Simulation summary

Task: estimate the LAK on r2SCAN geometries result for a Ga atom (neighbours O at 1.89, 1.94, 1.97 and 1.99 Å; H at 1.64 Å; nearest metal In at 2.97 Å; 1.64 Å from the defect) at an O vacancy holding one H (charge 0; as H on metal; the missing O was bonded to 2 In, 1 Ga and 1 Zn; nearest metals Ga at 2.1 Å, In at 2.2 Å, Zn at 2.3 Å, In at 2.3 Å and Zn at 3.3 Å) in amorphous InGaZnO4 (remark: a learned potential made the glass; the structure isn't a minimum in HSE06; it may ionize in a larger cell; this form is never the stable one in HSE06).
Answer: integrated s spin density within the atom's PAW sphere 0.010 electrons, p-electron spin moment of the atom within its PAW sphere 0.013 electrons and nd↑ − nd↓ in the atom's PAW sphere 0.003 electrons